Simulation summary

We ran PBE+D3 on BiSbTe2S (space group Cm) (remark: doubtful: it includes the strain energy of another functional's geometry) and found that its excess enthalpy over a mechanical mixture of R3m BiSbTe3 and R3m BiSbS3 is 29.74 meV atom⁻¹.